WMg3O6 (R3), ion: Cu, by: interstitial, directions: 1 | a learned potential (on structures that it relaxed and DFT didn't) | copper interstitial migration energy along the most favorable pathway (machine-learning potential) 0.58 eV
SiC (P-6m2), ion: Cu, by: interstitial, directions: 1 | a learned potential (on structures that it relaxed and DFT didn't) | copper interstitial migration energy along the most favorable pathway (machine-learning potential) 1.00 eV
Ba2PdO3 (Immm), ion: Cu, by: interstitial, directions: 1 | a learned potential (on structures that it relaxed and DFT didn't) | copper interstitial migration energy along the most favorable pathway (machine-learning potential) 0.81 eV
CrIn2FeO6 (R3), ion: Cu, by: interstitial, directions: 1 | a learned potential (on structures that it relaxed and DFT didn't) | copper interstitial migration energy along the most favorable pathway (machine-learning potential) 1.68 eV